Calculated properties

PdSi/Si(001) interface, with segregated Mg; r2SCAN with HSE06 band edges (remark: this method failed its lab check); electron barrier 0.60 eV; hole barrier 0.52 eV
film of a-HfO2 on Ga2AsSb; r2SCAN (remark: a learned potential made the glass; this method failed its lab check); insulator density 8.912 g/cm³; insulator's optical permittivity 4.128